Simulation summary

## α-Ga4GeO8, (010) in-plane biaxial strain of -2%
MACE-MPA-0 (machine-learned potential) results
energy relative to the unstrained cell: 7.645 meV/atom
mean in-plane stress, positive in tension: -5.530 GPa

## RuTi [Pm-3m, no. 221], same cell size and shape as RuZr
DFT (LDA) results
remark: without LO-TO splitting
highest zone-center phonon frequency: 134 cm⁻¹